Computed values

alpha-aluminum(III) oxide, Al-site Rh (Rh_Al), charge +1, spin 1/2, about C1 symmetry, nucleus: Al with 6 O at 1.82 to 2.05 Å, 2.7 Å from the atom with the most spin
functional: PBEsol on HSE06 geometries
²⁷Al C_Q: 6.32 MHz
site spin magnetisation (Voronoi-cell integration): 0.003 electrons

wurtzite AlN (space group P63mc), Zr on Al's site, charge -1, spin 1, about C3v symmetry, nucleus: Al with 4 N at 1.85 to 1.92 Å, 3.35 Å from the atom with the most spin, mean of 3 alike
functional: PBEsol on HSE06 geometries
²⁷Al C_Q: -4.45 MHz
site spin magnetisation (Voronoi-cell integration): 0.016 electrons